bimolecular gas-phase exchange VCl4 + Zn(C2H5)2 → V(C2H5)Cl3 + Zn(C2H5)Cl by ωB97X-D3(BJ) => V-C distance (new bond in the first product) 1.96 Å, V-C Mayer bond order (new bond in the first product) 1.10, Hirshfeld charge on the V in the first product 0.33 e, Zn-Cl distance (new bond in the second product) 2.11 Å, Zn-Cl Mayer bond order (new bond in the second product) 1.02, Hirshfeld charge on the Zn in the second product 0.50 e